Computed values

InGaZnO4 quenched into the amorphous state at 270 K ps⁻¹, O atom (bonded to 1 In, 1 Ga and 2 Zn; 2.31 Å from the defect) at an O vacancy (charge 0; the missing O was bonded to 1 In and 2 Ga; nearest metals Ga at 1.4 Å, Ga at 1.5 Å, In at 2.3 Å, In at 3.3 Å and In at 3.7 Å) | r2SCAN meta-GGA (remark: such values missed their lab check; a learned potential made the glass; includes a lasting rearrangement of the glass) | ¹⁷O quadrupole coupling C_Q (eQV_zz/h) -0.95 MHz | asymmetry parameter of the nuclear quadrupole interaction 0.44
Ta impurity at the Σ9 (221)[1-10] symmetric tilt grain boundary in face-centered cubic Cu, substituting for Cu 2.2 Å from the boundary plane, one solute atom per 0.77 nm² | r2SCAN meta-GGA (remark: this method missed its lab check) | impurity segregation energy with respect to the substitutional position in bulk Cu (negative = attractive) -0.07 eV
initially clean α-Al2O3(0001) slab in which 5.1 oxygen atoms per nm² have each been exchanged for 2 Cl, 1.37 nm² cell | r2SCAN+rVV10 (remark: a rebuilt layer, which a real surface needn't reach) | mean Bader charge per added chlorine atom bonded to 1 Al -0.82 e | average Cl–Al distance for added Cl with 1 bonded Al neighbours 2.090 angstrom
the aqueous cleavage of the Si-C bond of SiF-CH2 at a corner of the cage Si4(CH2)6, whose other corners bear H (a cluster model of SiC) by HF2⁻, 3 further explicit waters, etchant at 1 mol/L, associative path | ωB97M-V/SMD//B3LYP-D4 (remark: this method missed its lab check) | Gibbs free energy of association of the separated reactants into the reactant complex at 25 °C 29.7 kJ/mol | ΔG of TS1 for Si-F bond formation at 25 °C with respect to the separate reactants 101.5 kJ/mol | Gibbs energy of the addition intermediate at 25 °C measured from the isolated reactants 97.2 kJ/mol | Gibbs free energy of TS2 (Si–C bond cleavage with H transfer) relative to the separated reactants at 25 °C 159.0 kJ/mol | Gibbs energy ΔG of the post-reactive complex relative to the reactants at infinite separation (25 °C) -41.7 kJ/mol
gas-phase Rh(CO)2⁺ production via e⁻ + Rh(CO)2(NO) → Rh(CO)2⁺ + NO + 2e⁻ | PBE0-D3(BJ)//ωB97X-D3(BJ) (remark: not checked against measurements; a ground state's spin is unsure) | reaction threshold energy from thermochemistry at 0 K 9.73 eV
Ti2Rh (I4/mmm, No. 139) | RPBE + Boltzmann transport with electron-phonon scattering (remark: the same calculation in r2SCAN missed its lab check) | ρa(295 K), phonon-limited 9.59 μΩ-cm | electrical resistivity due to phonon scattering at 295 K, current along c 17.6 μΩ-cm | phonon-limited ρ (295 K, from direction-averaged σ) 11.3 μΩ-cm | electron mean free path at 295 K, ρλ/ρph 13.3 nm
gaseous TaI | ωB97M-V//PBE0-D3(BJ) (remark: spin-orbit coupling is treated only roughly; a ground state's spin is unsure) | energy of the quintet relative to the triplet 7.4 kJ/mol | E(BS singlet) − E(triplet) 29.7 kJ/mol
the gas-phase reaction SeCl(OtBu) → SeCl + OtBu | PBE0-D3(BJ) (remark: not checked against measurements) | reaction enthalpy for bond cleavage at 298 K 225.3 kJ/mol | ΔS of reaction at T = 298 K and p = 1 bar 165 J/(mol K)
polar orthorhombic (Pca21) ZrO2 with Ti on 6.25% of the cation sites, (001) film at -1% biaxial strain, one quasi-random Zr30Ti2O64 cell | GGA-PBEsol (remark: not checked against measurements) | mean static relative permittivity at constant strain 27.5 | static relative permittivity εr along the film normal at constant strain 29.1 | average high-frequency dielectric constant ε∞ 5.66 | low-frequency dielectric constant along [100], the long axis, at constant strain 23.5 | static dielectric tensor component ε22 at constant strain 29.9 | static k value along the polar c axis at fixed strain 29.1
gaseous SnH2(AsH3) | PBE0-D3(BJ) | permanent electric dipole moment 3.01 D | E_HOMO -6.07 eV | calculated E_LUMO − E_HOMO 4.61 eV | vibrational zero-point energy 93.3 kJ/mol | standard-state entropy at 298 K 330 J/(mol K) | ω of the strongest IR band (harmonic) 1693 cm^-1
gamma-InSe (R3m), interstitial Cl | DD-RSH-CAM | r_min(Cl–In), charge state q = +1 2.48 angstrom | r_min(Cl–In), charge state q = -1 2.80 angstrom
ruthenium aluminide (RuAl) (Pm-3m, No. 221), Ar-on-Al substitution | r2SCAN meta-GGA | relaxation volume in a 216-site supercell 6.0 Å³ | nearest defect atom–Ru distance 2.60 angstrom | Bader charge of the Ar defect atom -0.16 e
cubic Y2O3 (Ia-3), Zn on Y's site, on the 24d site with 6 O neighbours at a mean 2.28 Å | DD-RSH-CAM | r_min(Zn–O), charge state q = +2 2.00 angstrom | Δr(Zn) from the lattice site, q = +2 0.63 angstrom | r_min(Zn–O), charge state q = +1 1.97 angstrom | Δr(Zn) from the lattice site, q = +1 0.58 angstrom | r_min(Zn–O), charge state q = 0 2.01 angstrom | Δr(Zn) from the lattice site, q = 0 0.24 angstrom
amorphous SiO2 with 4.1 OH per nm², reaction O-[C6H12BO2]* + MoCl5 → O-MoCl4* + [C6H12BO2]Cl at a full inhibitor layer of pinacolborane (bound by HBpin + H* → BC6H12O2* + H2; 2.8 per nm²), 1.45 nm² cell, gas at 10 Pa | transition-state theory on HSE06-D3(BJ)//r2SCAN+rVV10 (remark: not checked against measurements; one patch of a glass that a learned potential made; the reference layer relaxed to a lower form; the slab has a lower form; with estimated vibrations) | log10 of the net turnover frequency in s⁻¹ at 250 °C, neglecting competing reactions -15.7 | log10 of the net turnover frequency in s⁻¹ at 400 °C, neglecting competing reactions -12.3 | log10 of the net turnover frequency in s⁻¹ at 550 °C, neglecting competing reactions -10.1
Al0.83Sc0.17N, layered hexagonal, buckling suppressed by constraint, La dopant on 8.33% of cation sites, stress-free, one quasi-random Al36Sc8La4N48 cell | DFT-LDA (remark: not checked against measurements) | total energy relative to the wurtzite structure 160.5 meV per formula unit
TiN(111), with a full layer of O in the places of the next N, and H on one O in three, reaction O-H* + SiMe3(NMe2) → O-SiMe3* + HNMe2 (SiMe3(NMe2) = (dimethylamino)trimethylsilane), 0.93 nm² cell | r2SCAN+rVV10 | QTAIM charge of the reacting H atom at the transition state 0.45 e | QTAIM charge of the reacting Si atom at the transition state 2.95 e | QTAIM charge of the reacting N atom at the transition state -1.22 e